Simulation summary

With r2SCAN meta-GGA, we obtain for cubic Ni5Ti (space group F-43m) a density of electronic states g(E) within roughly 0.4 eV on either side of the Fermi level of 1.019 states/eV per atom.